DFT results

| Formula | System | Theory | Remark | Result |
|---|---|---|---|---|
| hydrogenated amorphous silicon carbide (SiC:H) with 42% H (modelled as Si40C44H60) | reaction Si-C + HBr → Si-Br + H-C of one molecule with one Si-C bond, at one 1.9 Å bond picked for a low transition state, with the attacked Si bonded to 4 C, and the leaving C to 4 Si at angles of 84°, 104° and 136° to the bond | r2SCAN+rVV10 | this method missed its lab check on reaction energies; the glass is a bond-switching model | net reaction energy E_rxn (reference: molecule in vacuum and empty glass matrix, negative values favorable) 0.27 eV |
| the reaction SiI3OC(CH3)(CHC(CH3)(O))* → SiI2OC(CH3)(CHC(CH3)(O))* + I* on Ni/Si-terminated NiSi(010) (axes b < a < c) | - | optB88-vdW//rev-vdW-DF2 | not checked against measurements; a lower, chelated state may have been missed | reaction energy with each species adsorbed separately -1.46 eV |
| the reaction CH2CH* → CH2* + CH* on Al-terminated NiAl(100) | - | optB88-vdW//rev-vdW-DF2 | not checked against measurements | reaction energy with each species adsorbed separately -0.57 eV |
| Ge(111), with one H on each top Ge atom | etch step (*Ge)GeBr3 + Br2(g) → *GeBr + GeBr4(g) (Br2 breaking the last Ge-Ge back bond), 1.25 nm² cell | RPBE//r2SCAN+rVV10 | not checked against measurements | relative energy of the separated products (separated reactants = 0) -1.96 eV |
| SiO2 in a low-density amorphous state | reaction Si-O + HCl → Si-Cl + H-O of one molecule with one Si-O bond, at one 1.62 Å bond picked as typical, with the attacked Si bonded to 4 O, and the leaving O to 2 Si at an angle of 123° to the bond | rev-vdW-DF2 on r2SCAN+rVV10 geometries | the same calculation in r2SCAN+rVV10 missed its lab check on reaction energies; the glass is a bond-switching model | net reaction energy E_rxn (reference: molecule in vacuum and empty glass matrix, negative values favorable) 0.77 eV |
| reaction Si2H6* → 2 SiH3* on Co/Si-terminated CoSi(100) precovered with 3.4 CO per nm² | 1.17 nm² cell | RPBE//rev-vdW-DF2 | not checked against measurements; it may split as it lands | reaction energy with each species adsorbed separately -0.26 eV |
| clean AlN(10-10) | reaction N2H4(g) → NH2* + NH2* (dissociative adsorption; NH2 goes to the Al atom and NH2 to the N atom) at two bonded surface atoms (bare Al and bare N), 1.23 nm² cell | r2SCAN+rVV10 | not checked against measurements; one fragment hasn't reached its own site; other bonds change too | overall reaction energy, from the separated reactants to the product -2.63 eV |
| Si(111), with one Cl on each top Si atom | etch step (*Si)2SiCl2 + F(g) → (*Si)SiCl2F + *Si• (F• breaking the Si-Si back bond; once the site has reacted with 1 Cl2), 1.15 nm² cell | rev-vdW-DF2//r2SCAN+rVV10 | not checked against measurements; an adsorbed atom starts beneath the surface; includes the strain of a crowded layer | energy of reaction at the most stable site found, referenced to the separated reactants -5.11 eV |